Computed values

RbCeTe2 (R-3m), (10-11) surface, ending in half a plane of Rb over Te by r2SCAN+rVV10 => calculated gap at face 0.87 eV
wurtzite AlN (P6_3mc), Ge_Al, optimal growth conditions for forming the defect by r2SCAN with HSE06 band edges => formation energy with Fermi level in mid gap 0.87 eV
Sr2ZnP2 (Ibam), V_Sr, optimal growth conditions for forming the defect by r2SCAN+rVV10 with HSE06 band edges => formation energy with Fermi level in mid gap 1.37 eV
(21-31)-oriented V3AsTe3 surface (P6_3/m), V termination above Te, from the bulk band edges by HSE => electron affinity 4.87 eV
NiPdGe (P4/nmm), V_Ni migration, path: the easiest by r2SCAN on a learned potential's paths => migration barrier 1.45 eV
(110)-oriented spinel CuIn5S8 surface, half a layer of In2S4 termination above CuIn3S4, from the bulk band edges by r²SCAN => electron affinity 5.38 eV
rutile SnO2 (P4_2/mnm), In_Sn–N_O pair by r²SCAN => transition level above valence band (+3/-1) 0.49 eV
Ga2SiS (I-42d), V_Ga by r2SCAN with HSE06 band edges (remark: further charges may be stable) => emission width at 300 K (hole capture at charge -2) 0.36 eV
(010)-oriented Ca2ScGaTe5 surface (Cmc2_1), ScTe termination above Te, from the bulk band edges by HSE => electron affinity 4.12 eV
β-Si3N4 (P6_3/m), C_Si–H_i pair by HSE (remark: shallow levels aren't counted) => highest stable charge 1 e, lowest stable charge -3 e
Ni (Fm-3m), Ni hopping between interstitial positions, path: the easiest by r2SCAN on a learned potential's paths => migration barrier 0.12 eV
face-centered cubic Rh, platinum dissolved at low concentration by r²SCAN (remark: it replaces Rh) => heat of solution from its element -0.10 eV, heat of solution at saturation 0.01 eV, change of volume 1.6 Å³ per solute atom, strongest binding with a neighbouring vacancy 0.10 eV
Y2AgAu3Al4 (P-4m2), (100) surface, ending in YAu2Al2 over YAgAuAl2 by r²SCAN => work function 4.27 eV
(001)-oriented Ge2AsTe4 surface (C2/m), Ge termination above Te by r2SCAN+rVV10 => work function 4.76 eV
Ba2ZnSe3 (Pnma), (100) surface, ending in Ba over Se, half a plane of Ba, Se, Zn and Se, from the bulk band edges by HSE => ionization energy 3.33 eV
La3AlO6 (Cmc2_1), Al_La, 8b site (0.19, 0.39, 0.04), under growth conditions most favorable to the defect by r2SCAN with HSE06 band edges => formation energy with Fermi level at valence band top (charge +2) -0.08 eV, formation energy with Fermi level at valence band top (charge +1) 1.38 eV, formation energy with Fermi level at valence band top (charge 0) 2.61 eV, formation energy with Fermi level at valence band top (charge -1) 7.36 eV, formation energy with Fermi level at valence band top (charge -2) 12.28 eV
(001)-oriented double perovskite La2ZnTiO6 surface, half a layer of La2O2 termination above 2 O, ZnTi, 2 O and La2O2, from the bulk band edges by r²SCAN => ionization energy 5.20 eV
NaLaMgTeO6 (P2_1/m), V_O, 2e Wyckoff site, (x, y, z) = (0.81, 0.25, 0.99) by r2SCAN with HSE06 band edges (remark: further charges may be stable; By its imaginary polar vibration the perfect crystal would distort at 0 K, and these numbers are for the undistorted form) => emission width at 300 K (hole capture at charge 0) 0.72 eV
Al11O15N (P1), V_O, at (0.5, 1.0, 0.25), Wyckoff 1a by r2SCAN with HSE06 band edges (remark: further charges may be stable) => emission width at 300 K (hole capture at charge 0) 0.83 eV
(20-1)-oriented Cu2In2SeS3 surface (C2), S termination above In, from the bulk band edges by HSE => electron affinity 4.84 eV
c-BN, C_B–C_B pair by PBE0 => binding energy (positive if they attract) (C_B(+1) + C_B(+1) → C_B–C_B(+2)) -0.81 eV, binding energy (positive if they attract) (C_B(0) + C_B(+1) → C_B–C_B(+1)) 0.53 eV, binding energy (positive if they attract) (C_B(-1) + C_B(+1) → C_B–C_B(0)) 1.54 eV
(001)-oriented KBH4 surface (P4_2/nmc), 2 H termination above KB by r²SCAN => outer atoms move out from slab middle (H) 0.01 Å
CuScHfS4 (Imma), vanadium atom occupying a Hf lattice site by r2SCAN with HSE06 band edges => unpaired electrons (charge 0) 1, unpaired electrons (charge -1) 2
Ag3NbS4 (P-43m), Ti on Nb's site by r2SCAN+rVV10 with HSE06 band edges (remark: further charges may be stable) => unpaired electrons (charge 0) 1, unpaired electrons (charge -1) 0.00
CdGaON (Pca2_1), V_Ga by r2SCAN with HSE06 band edges => emission width at 300 K (hole capture at charge +1) 0.42 eV
monoclinic HfO2 (P21/c), Nb on Hf's site next to a vacancy of O by r²SCAN => binding energy (positive if they attract) (Nb_Hf(+1) + v_O(+2) → Nb_Hf–v_O(+3)) -0.36 eV, binding energy (positive if they attract) (Nb_Hf(+1) + v_O(+1) → Nb_Hf–v_O(+2)) 0.20 eV, binding energy (positive if they attract) (Nb_Hf(0) + v_O(+1) → Nb_Hf–v_O(+1)) 0.59 eV, binding energy (positive if they attract) (Nb_Hf(0) + v_O(0) → Nb_Hf–v_O(0)) 0.69 eV, binding energy (positive if they attract) (Nb_Hf(-1) + v_O(0) → Nb_Hf–v_O(-1)) 0.59 eV, binding energy (positive if they attract) (Nb_Hf(-1) + v_O(-1) → Nb_Hf–v_O(-2)) 0.56 eV
Y2S3 (Pnma), N_S, Wyckoff 4c, x = 0.12, y = 0.25, z = 0.94 by r2SCAN with HSE06 band edges => transition level above valence band (+1/-1) 0.93 eV, transition level below conduction band (+1/-1) 0.52 eV
8H-SiC (P6_3mc), B_C, 2b site (1/3, 2/3, 0.22) by HSE => zero phonon line (electron capture at charge 0) 1.92 eV, relaxation energy (electron capture at charge 0) 0.49 eV, mean phonon energy (electron capture at charge 0) 91 meV, lower bound on the Huang Rhys factor (electron capture at charge 0) 5.3, classical barrier to nonradiative capture (electron capture at charge 0) 1.05 eV, emission peak if radiative (electron capture at charge 0) 1.43 eV
MgCd3O4 (P-43m), In on Cd's site, in the growth that favours it most by r2SCAN with HSE06 band edges (remark: Its formation energy is below zero at every Fermi level, so either the crystal takes up this defect in bulk, or a competing phase that would limit it isn't listed) => formation energy with Fermi level at valence band top (charge +1) -2.38 eV, formation energy with Fermi level at valence band top (charge 0) -0.58 eV
(10-10)-oriented RbScCr2O8 surface (P-3m1), O (out of CrO2) termination above CrO (out of CrO2) and 2 O by r²SCAN => outer atoms move out from slab middle (O) -0.11 Å
zincblende InP (F-43m), Mg hopping between interstitial positions, +2 charge state by r²SCAN => migration barrier (in all three dimensions) 1.01 eV
(100)-oriented La3SnO3 surface (C2/m), O termination above Sn by r²SCAN => outer atoms move out from slab middle (O) -0.21 Å